| compound | symmetry | case | theory | remark | result |
|---|---|---|---|---|---|
| glassy Sc2O3 | - | one He atom | transition-state theory on r²SCAN+rVV10 | not checked against measurements; a learned potential made the glass; uncertain by an order of magnitude or more; a real film may be far more permeable; in some cells a lower path may be missing | log10 of the permeability in mol/(m s Pa) (dilute gas, 25 °C, median over 5 cells) -43.0; log10 of the permeability in mol/(m s Pa) (dilute gas, 200 °C, median over 5 cells) -32.1; log10 of the permeability in mol/(m s Pa) (dilute gas, 400 °C, median over 5 cells) -26.6 |
| amorphous Ga-Zn oxide (Ga:Zn = 5:1) | - | O atom (bonded to 3 Ga at 1.83 to 2.05 Å), defect-free, quenched sample 6 | LAK on r²SCAN geometries | such values missed their lab check; a learned potential made the glass | quadrupole coupling C_Q of ¹⁷O 5.44 MHz |
| hafnon (hafnium silicate) | - | complex of a phosphorus substitutional on silicon and a hafnium-site vacancy, charge -3, C2v symmetry, local vibrational mode: the 2nd highest of 2 | PBEsol at r²SCAN's lattice | its lab check passed, but had no case like this; may lie within the host's longitudinal optical band | harmonic wavenumber 1131 cm-1 |
| hexagonal palladium silicide | P-62m, hexagonal | B trapped at a vacancy of Pd, lowest-energy Pd site, B coordinated by 2 Si and 4 Pd | r2SCAN | rough, from a coarse k-mesh | relaxation volume 3.0 Å³ |
| α-cristobalite SiO2(101) surface with 4.9 single silanol groups per nm² | - | surface O atom (bonded to Si, and to Al of the adsorbate; 0.3 Å below the adsorbate-free surface's top heavy atom) beside the adsorbed product of the step O-AlEt2* + O3 → O-AlEt(OOOEt)* (earlier: AlEt3 monomer binds at O-H and loses Et as C2H6), adsorbed at a surface density of 0.61 × 10¹⁴ per cm² | PBEsol ΔSCF on r²SCAN+rVV10 geometries | its lab check passed, but had no case like this; the product may have lower forms | core-level O 1s binding energy (from the vacuum level of the adsorbate-free surface, calibrated to one measured line) 536.72 eV; core-level O 1s binding-energy shift (relative to the substrate's own line) -1.22 eV |
| hexagonal Ta5N6 | P6_3/mcm, hexagonal | interstitial silicon atom | RPBE on r²SCAN geometries | not checked against measurements | solution energy (against bulk Si) 3.10 eV |
| W(CO)6 on hydroxyl-covered wurtzite ZnO(0001), bridging OH density 5.6 nm⁻² | - | molecularly adsorbed at 0.92 per nm² | r²SCAN+rVV10 | the slab has an unscreened polarization field; a bond of the surface opens | shortest bond from adsorbate O to surface Zn 2.00 Å; shortest bond from adsorbate C to surface O 1.30 Å; largest change in W-C bond length on adsorption 0.227 Å; largest change in C-O bond length on adsorption 0.126 Å |
| O2* splitting into 2 O* on Rh(211) precovered with 1.7 MeCp per nm² | - | 1.78 nm² surface supercell | harmonic transition-state theory on RPBE//rev-vdW-DF2 | the layer has a lower arrangement that the search missed; counts from the reactant's rearranged layer; the top may be too high, as its layer is in a higher form than the reactant's | log10 of the backward rate constant in s⁻¹ (300 °C, per site at unit coverages) -7.4 |
| hexagonal lanthanum oxide | - | complex of a zirconium substitutional on lanthanum and an oxygen-site vacancy, charge -2, spin 3/2, on the O site with 4 La at a mean 2.39 Å, about C3v symmetry, nucleus: La with 7 O at 2.36 to 2.79 Å, 3.7 Å from the atom with the most spin | PBEsol on HSE06 geometries | hardly checked against measurements for such a metal; the orbital term is left out, and may be large; the isotropic part lacks core polarization | isotropic ¹³⁹La hyperfine coupling a 52.1 MHz; axial ¹³⁹La hyperfine coupling b (A∥ = a + 2b) 6.13 MHz |
| RuAl(110) with 6.0 Cl per nm² on its terrace | - | etch step *RuCl3 + *Cl → RuCl4(g) (the Ru is an adatom, and takes Cl from the terrace), 1.00 nm² cell | r²SCAN+rVV10 | not checked against measurements; a structure isn't fully relaxed; its electronic state is in doubt; r2SCAN+rVV10's magnetism here may be an artefact; the open-shell product is less sure | reaction energy (to the separated products) 5.18 eV; desorption energy of the gaseous product 5.35 eV |
| non-crystalline Al2O3 carrying 7.2 OH per nm² of surface | - | N atom (in C16H41N4Ta; bonded to H, 2 C and Ta) of reacted Ta(NtBu)(NEt2)3 (turned into C16H41N4Ta (with H2 from the slab, on O)), adsorbed at a surface density of 0.45 × 10¹⁴ per cm² | PBEsol ΔSCF on r²SCAN+rVV10 geometries | not checked against measurements; one small patch, and a learned potential made the glass; the surface is metastable, as it has a lower form; other products may be lower | core-level N 1s binding-energy shift (relative to N bonded to 2 C and Ta in gaseous Ta(NtBu)(NEt2)3) 1.98 eV |
| second intermediate in the aqueous cleavage of the Si-O bond of SiF3-OGa(OH)2(H2O) (a cluster model of a silicate of Ga) by HF with H3O⁺ | - | 3 further explicit waters, etchant at 1 mol/L, its parts already together, associative path; at this point: adduct | ωB97M-V/SMD//B3LYP-D4 | - | Si-O Wiberg bond order (bond to the leaving group) 0.62; intrinsic atomic orbital charge on the central Si 2.07 e; intrinsic atomic orbital charge on the leaving O -0.82 e |
| β-Si3N4(0001) with 6.0 NH2 and 6.0 NH per nm² | - | C atom (in a molecule with no bond to the surface; bonded to H and 2 C; one of 5 alike) of intact adsorbed SiPh(OMe)3, coverage 0.67 per nm² | r²SCAN on r²SCAN+rVV10 geometries | less sure, as electrons probably drifted into a level that the hole pulls down | Bader charge of C (with the core hole, counting its charge) -1.25 e; adsorbate's gain of Bader electrons with the core hole (which overstates the charge transfer) 0.09 |
| sublimation of Mo2Cl10 | - | molecular crystal in the P21/c structure, primitive cell of 4 formula units | PBE0-D4//rev-vdW-DF2 | the same calculation in rev-vdW-DF2 missed its lab check on differences between like compounds; the crystal's electronic state is unsure | static sublimation energy (no vibrations) 116.9 kJ/mol; sublimation enthalpy at 298 K 112.3 kJ/mol; D4 dispersion part of the static sublimation energy 147.3 kJ/mol |
| Al-doped rutile TiO2 with 2 Al replacing Ti and 1 O vacancy per 8 formula units | - | (101) film strained to lattice-match IrO2, minimum-energy configuration among those sampled, P1 space group, ideal rutile coordinate system | PBEsol | not checked against measurements; the film keeps a shear from its dopants' order | lattice constant a 4.598 Å; lattice constant b 4.473 Å; lattice constant c 2.954 Å |
| intermediate in the aqueous cleavage of the Si-O bond of Si(CH2NH2)(OH)2-OSiH3 (a cluster model of a low-k film or a silane's monolayer) by H3PO4 | - | 3 further explicit waters, etchant at 1 mol/L, associative path; at this point: adduct | ωB97M-V/SMD//B3LYP-D4 | - | Si-O Wiberg bond order (bond to the leaving group) 0.55; intrinsic atomic orbital charge on the central Si 1.78 e; intrinsic atomic orbital charge on the leaving O -1.04 e |